DFT results

According to r2SCAN, Ag2HgSnS3Te (space group Cm, no. 8) (remark: doubtful: the gap is so narrow that the bands may be crossed or inverted) has a calculated bandgap of 0.1 eV.
According to r2SCAN+rVV10, Fr2Mn2BrCl5 (space group Amm2, no. 38) (+1.6% uniaxial strain along [100]) (remark: not the ground state) has a calculated bandgap of 2.4 eV.
At the r2SCAN level, Sr3VPO8 (space group R3m, no. 160) (at 2.5 GPa) shows a calculated bandgap of 4.3 eV.
According to LDA, CdLiVO4 (space group Cmcm, no. 63) (at 5 GPa) has a calculated bandgap of 2.8 eV.
According to HSE06, ZrRh2Cu (space group Fm-3m, no. 225) has a calculated bandgap of 0.0 eV.
At the PBE0 level, K2AgCuTe2 (space group P-6m2, no. 187) shows a calculated bandgap of 2.0 eV.
According to r2SCAN, InGa2AsSb2 (space group Cm) has a calculated bandgap of 0.0 eV.
At the HLE17 level, strontium selenate (space group I41/a, no. 88) (-1.5% biaxial strain in the (001) plane) shows a calculated bandgap of 4.4 eV.
According to r2SCAN, TiCu5 (space group Cmmm, no. 65) (on the lattice of TiPt5) has a calculated bandgap of 0.0 eV.
According to PBEsol, K2AgAuTe2 (space group P-6m2) has a calculated bandgap of 0.0 eV.
At the r2SCAN level, LuCuSn (space group P63/mmc, no. 194) shows a calculated bandgap of 0.0 eV.
According to HSE06, Au2Ag2SnSb (space group R3m, no. 160) has a calculated bandgap of 0.0 eV.
At the PBEsol level, Ag2HgSnS2Se2 (space group Fmm2, no. 42) (+2.4% biaxial strain in the (001) plane, other dimensions held) shows a calculated bandgap of 0.0 eV.
At the HSE06 level, zincblende zinc oxide (+1.2% uniaxial strain along [001]) shows a calculated bandgap of 2.4 eV. In experiments on unstrained ZnO (zinc blende, F-43m), the band gap is 3.27 eV.
According to B3LYP, GaAl2PSb2 (space group P3m1, no. 156) (+2.4% biaxial strain in the (0001) plane) has a calculated bandgap of 0.0 eV.
According to HSE06, As2O2Se (space group I4/mmm, no. 139) (remark: doubtful) has a calculated bandgap of 0.2 eV.